Computed values

amorphous InGaZnO4 of low density (4.75 g/cm³), O atom (bonded to 1 In, 1 Ga and 1 Zn; 2.98 Å from the defect) at an O vacancy (charge 0; the missing O was bonded to 2 In and 1 Ga; nearest metals In at 1.5 Å, Ga at 1.9 Å, Zn at 3.0 Å, In at 3.1 Å and Ga at 3.4 Å) by LAK on r2SCAN geometries (remark: such values missed their lab check; a learned potential made the glass; includes a lasting rearrangement of the glass) => nuclear quadrupole coupling constant C_Q of ¹⁷O 4.66 MHz